Calculated properties

At the band alignment (HSE06, as a correction to r²SCAN+rVV10) level, PbLaCuS3 (001) (Pnma, No. 62) (against: CdTe) shows a HSE06 conduction band offset relative to CdTe for the most stable surface of 0.93 eV, a HSE06 valence band offset (hole barrier) from CdTe at the most stable surface of -0.2 eV and a HSE06 limiting barrier height for carriers from CdTe of -0.20 eV.